We ran r2SCAN meta-GGA on CuAu-type NbIr (-0.5% uniaxial strain parallel to [100]) and found that its electronic density of states near the Fermi level (within about 0.2 eV) is 0.771 states/eV per atom, its average Fermi velocity is 6.454 10⁵ m/s, its total energy per atom referenced to zero strain is 0.485 meV/atom and its uniaxial stress (tension positive) is -1.990 GPa.

We ran DFT (PBEsol) on BaMg3La2 in P4/mmm (-1.5% uniaxial strain along [110]) and found that its electronic density of states near the Fermi level (within about 0.2 eV) is 0.922 states/eV per atom, its total energy per atom referenced to zero strain is 0.949 meV/atom and its uniaxial stress (tension positive) is -0.673 GPa.

When Ni5Ag in #123 is calculated with r²SCAN+SOC, the electronic density of states near the Fermi level (within about 0.2 eV) is 1.163 states/eV per atom, the largest local magnetic moment (spin contribution) is 0.753 μ_B and the magnitude of the largest atomic orbital magnetic moment is 0.057 μ_B.

When MoCu in #59 (lattice fixed to that of TaCu) is calculated with SCAN+rVV10, the electronic density of states near the Fermi level (within about 0.2 eV) is 0.721 states/eV per atom and the average Fermi velocity is 3.814 10⁵ m/s.